First-principles data

[r²SCAN] Ir₆Sn₂GeB₆ (space group Fmmm): mean interatomic distance between tin and its 8 nearest neighbouring atoms = 2.788 Å